α-quartz SiO2(10-10) with 7.6 vicinal silanols per nm², band of the rock of CH3 bonded to Si (the highest in wavenumber of 3 such; 3 modes per cell) at the reacting site after the step O-H* + SiMe3(NMe2) → O-SiMe3* + HNMe2, 1.3 nm² cell | HSE06-D3(BJ) (remark: such values missed their lab check in r2SCAN+rVV10; the product may have lower forms) | harmonic wavenumber (intensity-weighted mean) 871 cm-1